1. Mg substituting for W at the (114)[1-10] symmetric tilt grain boundary in C11b WSi2, one solute atom per 0.82 nm²: PBEsol (remark: not checked against measurements) change in Griffith work of interfacial separation per solute atom (Rice-Wang, negative if embrittling), solute at the energetically preferred site on either fracture surface -1.96 eV
2. F in an interstice of the coincidence-type interphase boundary between (110)-oriented tetragonal MoSi2 and (0001)-oriented, N-terminated WC-type TaN, 1 solute per 0.71 nm², 4:9 surface unit cell match, twist angle 0.1°, TaN strain 2.8% and 2.5%: RPBE (remark: the same calculation in r2SCAN missed its lab check; an idealized interface, with no sites tried inside the TaN; the fracture surfaces are metastable) Rice-Wang ΔW_sep per solute, solute retained on the cleaved TaN surface (< 0 embrittling) -3.33 eV
3. P segregated to the coincidence interface between Ir(111) and N-terminated wurtzite AlN(000-1), 1 solute per 0.77 nm², 4:3 surface unit cell match, twist angle 30°, AlN strain 1% and 1%: RPBE (remark: the same calculation in r2SCAN missed its lab check; an idealized interface, with no sites tried inside the AlN; the fracture surfaces are metastable) Rice-Wang change in cleavage work per impurity atom (negative when embrittling), impurity left on the Ir side of the cleaved interface -1.78 eV
4. Zr on the Hf sublattice at the (100) twin boundary of monoclinic HfO2, charge state 0, single solute atom in a 1.10 nm² boundary cell: DD-PBE0 (remark: not checked against measurements) change in Griffith work of interfacial separation per solute atom (Rice-Wang, negative if embrittling), solute at the energetically preferred site on either fracture surface -0.16 eV
5. B solute atom in the [001]-tilt Σ5 (210) symmetric grain boundary of bcc W, area per solute atom of 0.90 nm²: r2SCAN (remark: only its sign was checked against measurements; may depend strongly on the coverage; the fracture surfaces are metastable) Rice-Wang change in work of separation per solute atom, solute left in its as-cleaved position (negative if embrittling) 0.51 eV, change in work of separation per unit area (solute left in its as-cleaved position) 0.09 J/m²
6. Hf segregant at the Al-terminated Mo(110)/α-Al2O3(0001) coincidence interface, 1 solute per 0.77 nm², 11:4 surface unit cell match, twist angle 7.1°, Al2O3 strain 2.4% and -3.9%: r2SCAN (remark: this method missed its lab check; an idealized interface, with no sites tried inside the Al2O3; the cell's two interfaces act on each other across the thin layer) Rice-Wang change in cleavage work per impurity atom (negative when embrittling), impurity left on the Mo side of the cleaved interface 1.19 eV, change in work of separation per unit area (solute on the Mo fracture surface) 0.25 J/m²
7. Nb at the Σ5 (310)[001] symmetric tilt grain boundary in fcc Cu, one solute atom per 0.81 nm²: r2SCAN (remark: only its sign was checked against measurements) change in Griffith work of interfacial separation per solute atom (Rice-Wang, negative if embrittling), solute at the energetically preferred site on either fracture surface 0.84 eV, solute-induced change in work of separation, with the solute at its most stable site on either fracture surface 0.17 J/m²
8. fluorine at the coincidence-lattice interface between the (111) face of Cu and the (0001) face of Ti, one solute atom per 0.66 nm², with Ti strained -0.6% and -0.6% to fit a 4:3 surface-cell match at 30° rotation: r2SCAN (remark: this method missed its lab check; an idealized interface, with no sites tried inside the Ti; the conductor would break within itself first) Rice-Wang change in cleavage work per impurity atom (negative when embrittling), impurity left on the Cu side of the cleaved interface 0.00 eV, change in work of separation per unit area (solute on the Cu fracture surface) 0.00 J/m²
9. Ti at the coincidence interface of Ir(111) with Ti(0001), one solute atom per 1.02 nm², with Ti strained 2.7% and 2.7% to fit a 16:13 surface-cell match at 13.9° rotation: r2SCAN (remark: this method missed its lab check; an idealized interface, with no sites tried inside the Ti; the interface's composition is only metastable; the conductor would break within itself first) Rice-Wang change in cleavage work per impurity atom (negative when embrittling), impurity left on the Ir side of the cleaved interface -0.50 eV, change in work of separation per unit area (solute on the Ir fracture surface) -0.08 J/m²
10. F impurity at the (20-21) symmetric tilt boundary with [1-210] tilt axis in hexagonal close-packed Ru, area per solute atom of 0.72 nm²: RPBE (remark: only its sign in r2SCAN was checked against measurements) Rice-Wang change in work of separation per solute atom, solute left in its as-cleaved position (negative if embrittling) -2.96 eV
11. P substituting for Al at the coincidence interface of IrAl(110) with Ta-terminated WC-type TaN(0001), one solute atom per 1.14 nm², matched at 9:16 surface cells, rotated by 5.9°, TaN strained by -0.4% and -4.2%: RPBE (remark: the same calculation in r2SCAN missed its lab check; an idealized interface, with no sites tried inside the TaN; the conductor would break within itself first) Rice-Wang ΔW_sep per solute, solute retained on the cleaved TaN surface (< 0 embrittling) -0.48 eV
12. Cr substituting for Rh at the Σ3 (111)[1-10] symmetric tilt grain boundary in CsCl-type RhAl, one solute atom per 0.61 nm²: RPBE (remark: not checked against measurements; the fracture surfaces are metastable) change in Griffith work of interfacial separation per solute atom (Rice-Wang, negative if embrittling), solute at the energetically preferred site on either fracture surface -0.64 eV
13. Hf at the bcc-Mo Σ17 (530)[001] symmetric tilt grain boundary, area per solute atom of 0.87 nm²: r2SCAN (remark: only its sign was checked against measurements) Rice-Wang change in work of separation per solute atom, solute left in its as-cleaved position (negative if embrittling) -0.01 eV, change in work of separation per unit area (solute left in its as-cleaved position) 0.00 J/m²
14. W in place of an interfacial Al atom in the NiAl(110)/Ru(0001) coincidence cell, one solute atom per 0.93 nm², with Ru strained -0.2% and -2.2% to fit a 8:15 surface-cell match at 30° rotation: PBEsol (remark: the same calculation in r2SCAN missed its lab check; an idealized interface, with no sites tried inside the Ru; the conductor would break within itself first) Rice-Wang ΔW_sep per solute, solute retained on the cleaved NiAl surface (< 0 embrittling) 0.37 eV
15. interfacial Pb at coincident Mo(001)/TiN(001), 1 solute per 0.79 nm², 8:9 surface unit cell match, twist angle 45°, TiN strain -0.7% and -0.7%: RPBE (remark: the same calculation in r2SCAN missed its lab check; an idealized interface, with no sites tried inside the TiN) Rice-Wang ΔW_sep per solute, solute retained on the cleaved TiN surface (< 0 embrittling) 0.11 eV
16. Al on the W site at the coincidence interface between tetragonal WSi2(110) and Ta-terminated TaN(0001) in the WC structure, 1 solute per 0.71 nm², 4:9 surface unit cell match, twist angle 0.2°, TaN strain 3.1% and 2.3%: RPBE (remark: the same calculation in r2SCAN missed its lab check; an idealized interface, with no sites tried inside the TaN; the conductor would break within itself first) Rice-Wang ΔW_sep per solute, solute retained on the cleaved TaN surface (< 0 embrittling) -0.68 eV